Computed values

With HSE06, we obtain for Li2SiO3 [Cmc21] (on the r2SCAN structure) a calculated band gap of 7.17 eV.